First-principles data

When unstrained GaAs (cubic, F-43m) is measured, the density is 5.31 g/cm³ (298 K). zinc-blende GaAs (space group F-43m) (uniaxial strain ε = +1.2% along [110]) was studied in GGA-PBEsol, where its density ρ equals 5.184 g/cm^3, its mean distance to the closest neighbouring atom equals 2.464 angstrom, its minimum distance from As to its nearest neighbors equals 2.464 angstrom, its first-shell As bond distance (max.) equals 2.474 angstrom and its average transverse strain equals -0.292 %.